Calculated properties

PbSnF6 (R-3); r²SCAN; effective hole mass parallel to the ab plane 3.4 m0; hole effective mass along the c axis 1.8 m0
Cu3ZnSi (R-3m, #166); r²SCAN; spectral reflectance R(λ) at 450 nm 63 %; spectral reflectance R(λ) at 550 nm 67 %; spectral reflectance R(λ) at 633 nm 74 %; spectral reflectance R(λ) at 650 nm 75 %